First-principles data

According to HSE06 hybrid DFT, Nb₂SbO₇F (Cmmm, #65) (+3% biaxial strain in the (001) plane) has a V/N of 13 Å^3/atom. According to DFT (PBEsol), Pb₄MgS₃Se₂ (I4mm, #107) has a hole effective mass (harmonic mean over directions) of 0.239 m₀.